Calculated properties

Task: estimate the r2SCAN+rVV10 result for the (001) surface plane of Ba3Ta2O7 in I4/mmm.
Answer: surface energy 0.59 J/m2

Q: What does r2SCAN, for its lowest face give for ZnGa2GeN4 in Pmn21?
A: The surface energy is 1.68 J/m² and the ionisation energy of the face is 5.91 eV.

Task: estimate the r2SCAN+rVV10 result for HgZn3Te4 in P-43m.
Answer: density 6.33 g/cm³, energy above competing phases 9 meV/atom and cohesive energy 2.39 eV/atom

Task: estimate the r2SCAN result for the (110) surface plane of ScMo2Al4 in I4/mmm.
Answer: adsorption energy of H2O by r2SCAN -0.90 eV, adsorption energy of NH3 by r2SCAN -1.14 eV and adsorption energy of H2O less that of NH3 by r2SCAN 0.241 eV